compound, space group, system, theory, remark, result
monoclinic BaAgSbSe3, "P21/m, #11", "(010) surface, 12.7 Å slab", HSE06, -, IP 4.98 eV
Au2Rh2Ge2Se5S3, Cm, -, WC, doubtful: it includes the strain energy of another functional's geometry, formation enthalpy -0.30 eV atom⁻¹
wurtzite-derived Zn2PN3, -, -, PBEsol, -, shear modulus (VRH average) 99.64 GPa; Young's modulus E in the Hill approximation 254.8 GPa; ν_VRH 0.279; longitudinal sound velocity vl (polycrystalline) 7.742 km s⁻¹; aggregate shear-wave velocity VS 4.288 km s⁻¹; θD from the mean sound velocity 651.4 K
Cr3Si4, I4/mmm, "(110) surface, 10.7 Å film", LDA, doubtful: it includes the strain energy of another functional's geometry, surface energy σ 2.13 J m⁻²
orthorhombic Fe5Ga3, "Cmmm, #65", "neutral Fe-on-Ga antisite defect (next to 10 Fe and 2 Ga), 32-site supercell, μ_Fe at the Fe-rich limit", r2SCAN, -, E_form 0.33 eV
Y2RuCo, -, "film, in (110) orientation,, t ≈ 7 Å, outermost Co atoms replaced with Pt", PBEsol+DMFT, -, largest local d moment surviving at long times in the paramagnet 0.885 Bohr magnetons; largest equal-time local magnetic moment of any d shell 1.581 Bohr magnetons; quasiparticle mass enhancement 1/Z 1.570
Mg2HfZn3, -, "(101) film, about 12 Å thick ({310} on the underlying cubic axes), with Ca for the outermost Mg", PBEsol, -, avg. NN distance rNN 2.817 Å; thickness t measured between outermost atomic centres 11.70 Å; nearest-neighbor distance between a substituted site and the rest of the film 3.038 Å
Sc3Ru2Pt, -, "film, in (101) orientation,, roughly 12 Å in thickness, a {310} face of the cubic parent, outermost ruthenium substituted with rhodium", PBEsol, -, work function Φ 3.40 eV
monoclinic MgZr3Ni8, "Cm, #8", -, r2SCAN, -, cell parameter a 8.393 Å; cell parameter along the b axis 4.846 Å; c-axis length 8.422 Å
cubic Sc3Sn, "Pm-3m, #221", "(111) surface, 10.3 Å slab", LDA, -, calculated energy band gap 0.00 eV
La2RuIr3, P63/mmc, "(10-10) surface, 4.7 Å film", r2SCAN, -, avg. NN distance rNN 2.760 Å; extent of the slab's atomic coordinates along the surface normal 3.466 Å; shortest interatomic distance d_min 2.554 Å
orthorhombic MgCd2S2Se, "Imm2, #44", "(100) surface, 8.3 Å slab", LDA, -, calculated min. direct gap 1.827 eV
monoclinic ScTaO4, "P21, #4", "(001) surface, 5.1 Å slab", MACE-MPA-0 (machine-learned potential), -, surface energy σ 1.52 J m⁻²
L12 TiAl3, "Pm-3m, #221", -, OFR2, -, DOS within ~0.2 eV of EF 0.575 states/eV per atom; ⟨vF⟩ 5.212 10⁵ m/s
half-Heusler TiPtGe, -, "Ir on the Ge site, on 1 of 8 sublattice sites", vdW-DF-C09, "doubtful: the moment doesn't fit the electron count, so bands are partly filled on this k-mesh", net spin magnetic moment per cell 0.553 Bohr magnetons; largest single-site spin moment (m_max) 0.212 Bohr magnetons
triclinic BaAs2Te2Se6, "P-1, #2", "(110) surface, 8.6 Å slab", HSEsol, -, calculated min. direct gap 1.772 eV